Relaxed structures from a DFT study of a free-standing (211) film of 5 cation layers cut from antipolar orthorhombic (Pbca) Hf0.5Zr0.5O2; indexed on a 10.0 × 5.2 × 5.1 Å cell, Hf and Zr in alternate planes, at +1.5% biaxial strain, bare

They can include metastable forms, forms that only their symmetry keeps from distorting, and reference structures, such as a clean host or a free molecule. Many lattices were held, and may come from another functional. Learned potentials proposed many of the starting structures, and made any amorphous part.

A bulk crystal (4 Hf, 16 O and 4 Zr atoms), relaxed in r2SCAN+rVV10 with the lattice of the film's plane held:
24
Lattice="7.3949 0 0 0.2513 12.5742 0 -3.5725 2.167 2.909" pbc="T T T"
Hf 4.993 11.152 0.042
Hf 1.142 4.877 0.069
Hf 3.082 7.84 0.147
Hf 6.636 1.568 0.181
O 0.953 2.822 0.214
O 4.633 0.697 0.544
O 1.132 7.029 0.64
O 1.158 12.926 0.833
O 5.639 3.339 0.946
O 4.826 6.675 0.891
O 3.916 9.641 0.921
O 2.866 4.523 1.219
O 1.173 10.184 1.69
O 0.145 5.101 1.948
O -0.751 8.088 2.035
O -1.581 11.357 1.956
O 2.914 1.829 2.097
O 2.968 7.707 2.274
O -0.532 14.044 2.363
O 3.082 11.935 2.662
Zr -2.551 13.177 2.743
Zr 1.005 6.901 2.78
Zr 2.943 9.882 2.844
Zr -0.904 3.601 2.87

A film (20 Hf, 80 O and 20 Zr atoms), relaxed in r2SCAN+rVV10:
120
Lattice="7.3949 0 0 0.2513 12.5742 0 0 0 27.9" pbc="T T F"
O 5.208 8.397 6.986
O 4.249 3.369 7.211
O 2.385 9.674 7.211
O 3.284 6.217 7.276
O 7.114 0.14 7.39
O 7.099 5.985 7.426
O 3.661 12.466 7.478
O 1.358 3.239 7.892
O 7.087 10.223 7.871
Zr 1.588 11.324 7.935
Zr 4.945 5.093 7.997
Zr 6.814 8.045 8.054
Hf 3.544 8.303 8.105
Zr 3.307 1.86 8.154
Hf 1.574 5.367 8.167
Hf 5.589 11.631 8.213
Hf 7.244 1.917 8.451
O 5.223 1.166 8.743
O 1.581 7.452 8.716
O 1.535 0.862 9.024
O 4.374 10.158 9.03
O 6.209 3.77 9.084
O 5.302 6.996 9.091
O 3.319 4.846 9.377
O 1.63 10.71 9.834
O 0.714 5.488 10.073
O 7.098 8.51 10.145
O 6.276 11.792 10.121
O 3.447 2.253 10.237
O 3.447 8.165 10.343
O 7.147 1.874 10.515
Zr 1.512 7.343 10.84
Zr 5.092 1.024 10.928
Zr 3.447 10.298 10.931
O 3.6 12.373 10.852
Zr 6.983 4.051 11.011
Hf 1.701 1.141 11.135
Hf 5.437 7.466 11.107
Hf 7.391 10.42 11.196
Hf 3.556 4.161 11.257
O 5.274 5.395 11.301
O 1.564 3.272 11.601
O 5.442 9.623 11.677
O 5.243 2.93 11.901
O 1.735 9.276 11.896
O 2.575 5.952 11.98
O 0.824 12.235 11.992
O 7.189 7.093 12.231
O 5.255 0.191 12.769
O 2.513 1.379 13.038
O 4.442 7.708 12.987
O 3.564 10.68 13.068
O 7.24 4.408 13.164
O 7.283 10.29 13.32
O 3.532 4.058 13.436
O 7.16 1.942 13.735
Zr 1.521 3.19 13.824
Zr 5.307 9.504 13.812
Zr 3.403 6.199 13.906
Zr 7.267 12.472 13.921
Hf 5.498 3.335 14.013
Hf 1.889 9.64 13.994
Hf 3.594 0.012 14.122
Hf 7.381 6.334 14.111
O 1.688 7.595 14.16
O 5.381 5.459 14.489
O 1.886 11.793 14.602
O 1.646 5.126 14.788
O 4.43 1.815 14.894
O 6.357 8.089 14.875
O 5.585 11.434 14.87
O 3.6 9.291 15.159
O 1.661 2.4 15.695
O 6.289 3.521 15.944
O 0.916 9.858 15.886
O 7.163 0.268 16.038
O 3.64 6.603 16.049
O 3.726 12.46 16.248
O 7.351 6.248 16.325
O 3.57 4.144 16.607
Zr 5.339 5.365 16.672
Zr 1.767 11.669 16.735
Zr 3.474 2.072 16.813
Zr 7.207 8.395 16.776
Hf 1.911 5.485 16.915
Hf 3.805 8.503 17.018
O 5.512 9.729 17.032
Hf 5.713 11.813 16.976
Hf 7.386 2.18 17.091
O 1.777 7.64 17.421
O 5.471 1.342 17.586
O 5.437 7.274 17.718
O 1.794 1.033 17.778
O 0.764 4.03 17.828
O 2.843 10.257 17.803
O 7.47 11.343 18.071
O 5.526 4.642 18.544
O 3.573 2.544 18.846
O 2.659 5.709 18.85
O 4.761 11.907 18.844
O 7.361 8.665 18.893
O 7.351 2.049 19.223
O 3.698 8.375 19.208
Zr 1.656 7.607 19.504
Zr 3.561 10.503 19.725
Hf 2.061 1.49 19.825
Zr 7.331 4.14 19.788
Hf 5.606 7.659 19.762
Zr 5.347 1.176 19.866
Hf 3.965 4.438 19.9
O 7.476 6.316 20.037
Hf 7.534 10.715 19.961
O 2.008 11.888 19.986
O 5.575 9.624 20.445
O 1.806 3.503 20.519
O 1.734 9.398 20.553
O 5.604 3.312 20.666
O 4.638 6.159 20.685
O 6.731 12.359 20.72
O 3.66 1.045 20.914

A film (20 Hf, 80 O and 20 Zr atoms), relaxed in r2SCAN+rVV10:
120
Lattice="7.3949 0 0 0.2513 12.5742 0 0 0 27.9" pbc="T T F"
O 5.186 8.3 6.977
O 4.427 3.482 7.063
O 2.338 9.622 7.248
O 7.094 5.961 7.369
O 3.305 6.216 7.393
O 7.177 0.135 7.468
O 3.651 12.202 7.506
O 1.354 3.309 7.782
O 6.997 10.21 7.83
Zr 5.123 5.189 7.909
Zr 1.777 11.408 7.907
Zr 6.83 8.182 8.053
Hf 3.539 8.295 8.122
Hf 1.542 5.396 8.156
Hf 5.551 11.657 8.2
Zr 3.342 2.408 8.329
Hf 7.264 1.931 8.429
O 5.178 1.237 8.71
O 1.538 7.459 8.723
O 1.66 1.056 9.002
O 6.244 3.807 9.074
O 5.364 6.992 9.113
O 4.413 10.086 9.066
O 3.344 4.447 9.238
O 1.647 10.79 9.827
O 0.784 5.463 10.066
O 6.251 11.8 10.125
O 7.114 8.548 10.163
O 3.438 8.126 10.349
O 3.506 2.233 10.409
O 7.153 1.861 10.486
Zr 1.503 7.356 10.847
Zr 5.131 1.004 10.931
Zr 3.46 10.301 10.927
O 3.612 12.357 10.878
Zr 7.006 4.034 11.021
Hf 1.724 1.126 11.124
Hf 5.449 7.485 11.107
Hf 7.402 10.45 11.182
Hf 3.599 4.164 11.291
O 5.264 5.399 11.264
O 1.558 3.259 11.599
O 5.45 9.624 11.691
O 5.311 2.948 11.924
O 1.745 9.294 11.882
O 2.605 5.942 11.953
O 0.813 12.255 12
O 7.195 7.068 12.219
O 5.261 0.201 12.788
O 4.454 7.702 12.994
O 2.503 1.374 13.058
O 3.575 10.676 13.079
O 7.257 4.412 13.168
O 7.296 10.294 13.316
O 3.544 4.045 13.434
O 7.168 1.942 13.763
Zr 1.528 3.176 13.828
Zr 5.319 9.506 13.818
Zr 3.413 6.198 13.905
Zr 7.277 12.468 13.932
Hf 5.516 3.325 14.028
Hf 1.9 9.641 13.99
Hf 3.6 0.012 14.125
Hf 7.393 6.328 14.116
O 1.701 7.589 14.133
O 5.39 5.451 14.491
O 1.894 11.785 14.609
O 1.662 5.124 14.788
O 4.438 1.813 14.905
O 6.376 8.085 14.872
O 5.597 11.429 14.879
O 3.607 9.281 15.163
O 1.672 2.401 15.707
O 0.929 9.848 15.887
O 6.305 3.52 15.958
O 3.651 6.598 16.048
O 7.175 0.261 16.05
O 7.364 6.242 16.323
O 3.736 12.455 16.253
O 3.584 4.138 16.614
Zr 5.35 5.359 16.678
Zr 1.778 11.661 16.74
Zr 3.483 2.065 16.822
Zr 7.218 8.391 16.779
Hf 1.924 5.475 16.918
Hf 3.815 8.496 17.02
O 5.523 9.722 17.034
Hf 5.724 11.807 16.984
Hf 7.399 2.174 17.102
O 1.789 7.63 17.422
O 5.482 1.335 17.595
O 5.448 7.266 17.719
O 1.806 1.024 17.788
O 0.777 4.025 17.839
O 2.853 10.249 17.808
O 7.481 11.331 18.077
O 5.539 4.637 18.551
O 3.584 2.537 18.855
O 2.673 5.702 18.853
O 7.373 8.654 18.896
O 4.771 11.899 18.851
O 7.364 2.042 19.233
O 3.71 8.367 19.211
Zr 1.669 7.597 19.507
Zr 3.571 10.494 19.731
Hf 2.073 1.482 19.835
Zr 7.345 4.133 19.798
Hf 5.619 7.651 19.765
Zr 5.358 1.169 19.874
Hf 3.979 4.431 19.907
O 7.491 6.307 20.044
Hf 7.545 10.705 19.967
O 2.02 11.879 19.995
O 5.589 9.614 20.45
O 1.818 3.496 20.529
O 1.746 9.388 20.557
O 5.616 3.305 20.674
O 4.651 6.153 20.692
O 6.742 12.35 20.725
O 3.672 1.036 20.923

A film (20 Hf, 80 O and 20 Zr atoms), relaxed in r2SCAN+rVV10:
120
Lattice="7.3949 0 0 0.2513 12.5742 0 0 0 27.9" pbc="T T F"
O 5.209 8.398 7.002
O 4.249 3.372 7.226
O 2.387 9.677 7.228
O 3.285 6.219 7.292
O 7.115 0.142 7.408
O 7.102 5.989 7.442
O 3.663 12.468 7.493
O 1.359 3.243 7.911
O 7.088 10.225 7.888
Zr 4.946 5.096 8.011
Zr 1.589 11.327 7.952
Zr 6.816 8.048 8.07
Hf 3.546 8.306 8.122
Zr 3.308 1.862 8.168
Hf 1.575 5.37 8.184
Hf 5.589 11.634 8.23
Hf 7.244 1.92 8.466
O 1.584 7.455 8.733
O 5.224 1.169 8.758
O 1.536 0.864 9.037
O 4.376 10.158 9.046
O 6.209 3.775 9.1
O 5.303 6.998 9.107
O 3.322 4.851 9.395
O 1.631 10.711 9.851
O 0.715 5.492 10.091
O 6.276 11.795 10.138
O 7.1 8.511 10.163
O 3.448 2.257 10.251
O 3.449 8.167 10.361
O 7.147 1.877 10.529
Zr 5.091 1.027 10.945
Zr 1.515 7.346 10.856
Zr 3.447 10.301 10.948
O 3.602 12.375 10.861
Zr 6.984 4.053 11.028
Hf 1.701 1.142 11.148
Hf 5.44 7.47 11.121
Hf 7.391 10.424 11.213
Hf 3.558 4.162 11.272
O 5.275 5.4 11.321
O 1.566 3.276 11.616
O 5.442 9.626 11.695
O 5.243 2.934 11.916
O 1.734 9.276 11.913
O 2.579 5.954 11.998
O 0.824 12.238 12.006
O 7.193 7.094 12.249
O 5.249 0.2 12.788
O 2.522 1.384 13.044
O 4.446 7.709 13
O 3.561 10.687 13.082
O 7.241 4.413 13.181
O 7.28 10.297 13.337
O 3.538 4.063 13.455
O 7.162 1.946 13.74
Zr 1.522 3.184 13.838
Zr 5.305 9.513 13.831
Zr 3.416 6.203 13.914
Zr 7.261 12.475 13.937
Hf 5.502 3.337 14.031
Hf 1.889 9.642 14.008
Hf 3.588 0.021 14.146
Hf 7.376 6.338 14.124
O 1.693 7.59 14.183
O 5.386 5.457 14.525
O 1.883 11.795 14.619
O 1.652 5.125 14.805
O 4.43 1.825 14.922
O 6.357 8.087 14.882
O 5.571 11.439 14.883
O 3.596 9.288 15.168
O 1.683 2.367 15.687
O 0.91 9.856 15.89
O 7.146 0.281 16.042
O 6.291 3.515 15.962
O 3.652 6.607 16.078
O 3.715 12.478 16.274
O 7.364 6.263 16.354
O 3.587 4.174 16.719
Zr 5.368 5.336 16.729
Zr 3.435 2.068 16.83
Zr 7.199 8.409 16.787
Zr 1.751 11.666 16.753
Hf 1.944 5.567 16.879
Hf 3.807 8.525 17.04
O 5.513 9.726 17.022
Hf 5.704 11.821 16.997
Hf 7.357 2.161 17.132
O 1.797 7.665 17.442
O 5.482 1.338 17.64
O 0.86 3.998 17.682
O 1.733 1.014 17.798
O 5.421 7.267 17.753
O 2.836 10.267 17.808
O 7.455 11.336 18.063
O 5.639 4.608 18.597
O 4.766 11.858 18.84
O 3.537 2.47 18.856
O 7.337 8.693 18.887
O 2.274 5.622 18.995
O 3.666 8.398 19.226
O 7.374 2.233 19.272
Zr 1.613 7.668 19.539
Zr 0.4 4.357 19.611
Zr 3.552 10.533 19.748
Hf 2.023 1.425 19.849
Hf 5.58 7.665 19.797
Zr 5.302 1.246 19.929
Hf 4.047 4.356 19.946
O 1.955 11.872 19.948
Hf 7.488 10.737 19.972
O 7.403 6.42 20.136
O 5.556 9.633 20.479
O 1.942 3.478 20.579
O 4.541 6.174 20.629
O 1.685 9.43 20.594
O 6.754 12.419 20.706
O 5.301 3.155 20.813
O 3.598 0.865 20.898

A film (20 Hf, 80 O and 20 Zr atoms), relaxed in r2SCAN+rVV10:
120
Lattice="7.3949 0 0 0.2513 12.5742 0 0 0 28.4" pbc="T T F"
O 6.398 3.149 7.01
O 5.851 8.397 7.04
O 4.016 6.087 7.229
O 0.377 5.862 7.408
O 1.05 9.744 7.504
O 6.832 0.153 7.667
Zr 5.751 4.839 7.723
O 3.383 12.526 7.846
O 3.836 3.686 7.862
Hf 2.307 5.142 8.037
Zr 7.543 7.944 7.959
Hf 4.324 7.898 8.236
O 1.404 3.215 8.258
Zr 1.324 11.528 8.311
Zr 3.037 1.944 8.582
Hf 7.012 2.103 8.594
O 2.215 7.323 8.584
Hf 5.31 11.847 8.612
O 4.464 9.95 8.822
O 5.847 6.805 9.003
O 5.062 1.336 9.144
O 6.261 3.966 9.446
O 1.306 0.941 9.461
O 6.997 11.118 9.577
O 2.662 5.218 9.994
O 2.084 10.674 10.006
O 0.252 8.35 10.091
O 3.996 7.929 10.416
O 4.573 11.938 10.525
O 3.199 2.424 10.598
Zr 1.943 7.138 10.729
O 6.869 2.016 10.91
Zr 3.81 10.04 10.896
O 0.219 5.968 11.011
Hf 5.96 7.279 11.054
Hf 0.415 10.233 11.213
Zr 4.879 1.22 11.348
Zr 6.762 4.141 11.453
O 5.082 5.46 11.495
Hf 1.408 1.363 11.553
O 5.804 9.442 11.585
Hf 3.36 4.312 11.723
O 2.074 9.003 11.895
O 0.919 12.079 11.975
O 1.385 3.493 12.078
O 5.039 3.097 12.411
O 2.593 6.144 12.421
O 3.119 0.867 12.598
O 5.556 0.127 12.913
O 6.43 7.456 13.023
O 3.913 10.544 13.083
O 0.233 10.107 13.418
O 0.551 1.564 13.522
O 6.918 4.599 13.582
Zr 5.617 9.332 13.757
O 3.214 4.173 13.877
O 3.869 8.163 13.941
Hf 2.228 9.483 14.019
Zr 7.513 12.237 13.975
Hf 4.12 12.389 14.205
Zr 1.197 3.385 14.284
Zr 3.061 6.344 14.425
Hf 5.177 3.554 14.527
O 1.377 7.658 14.498
O 2.108 11.622 14.601
Hf 7.07 6.467 14.674
O 4.488 1.662 14.933
O 5.076 5.675 15.035
O 5.76 11.214 14.951
O 1.389 5.274 15.39
O 6.171 8.251 15.389
O 6.876 3.075 15.58
O 1.934 2.343 15.883
O 2.719 9.635 16.019
O 0.011 0.171 16.084
O 3.937 12.311 16.4
O 4.376 3.705 16.483
O 3.219 6.803 16.57
O 6.94 6.345 16.849
O 7.578 10.276 16.758
Zr 1.891 11.484 16.796
Zr 3.673 1.819 16.913
Hf 0.219 2.011 17.116
Zr 4.89 5.574 17.217
Hf 5.936 11.646 17.151
Zr 6.768 8.498 17.308
O 5.096 9.802 17.44
Hf 1.516 5.787 17.535
O 5.659 1.264 17.589
Hf 3.374 8.666 17.686
O 1.918 0.884 17.919
O 0.758 3.896 17.933
O 1.366 7.904 18.015
O 5.035 7.423 18.356
O 2.624 10.511 18.43
O 3.216 5.101 18.459
O 7.31 11.883 18.757
O 5.702 4.685 18.862
O 3.815 2.202 19.139
O 4.883 11.861 19.268
O 0.097 1.997 19.362
O 6.796 8.961 19.367
O 0.837 5.948 19.568
Zr 5.637 1.157 19.812
Hf 2.047 1.537 19.871
Zr 7.399 4.102 19.858
O 3.188 8.483 19.904
Hf 4.031 4.3 20.142
Zr 1.041 8.028 20.195
Zr 3.318 10.749 20.299
Hf 5.195 7.812 20.435
Hf 6.797 10.876 20.41
O 2.04 3.453 20.625
O 5.665 3.137 20.807
O 2.492 0.002 20.947
O 1.242 10.069 20.886
O 4.363 6.05 20.971
O 5.039 9.844 21.098
O 6.271 0.049 21.299
O 6.949 7.497 21.39
